| crystal | symmetry | method | shear modulus (Hill average) [GPa] | Young's modulus (Hill average) [GPa] | elastic constant C11 [GPa] | elastic constant C12 [GPa] | elastic constant C13 [GPa] |
|---|---|---|---|---|---|---|---|
| tetragonal Rb2MgSiSe4 | I-42m | PBEsol | 12.21 | 31.19 | 41.41 | 11.37 | 9.03 |
| LiNi2IO6 | R3 | PBEsol | 58.10 | 152.1 | 235.5 | 105.2 | 83.23 |